{"compound": "Pca2₁ Hf0.5Zr0.5O2 with 6.25% Ga on cation sites, compensated by vacancies on 1.56% of O sites", "system": "(111) film, +1% biaxial strain, one Hf15Zr15Ga2O63 SQS", "method": "r2SCAN+rVV10", "effective coordination number (ECN) of Ga": 5.0, "mean bond length of gallium atoms [Å]": 1.973, "effective coordination number (ECN) of Hf": 6.6, "mean bond length of hafnium atoms [Å]": 2.132, "effective coordination number (ECN) of Zr": 6.5, "mean bond length of zirconium atoms [Å]": 2.140}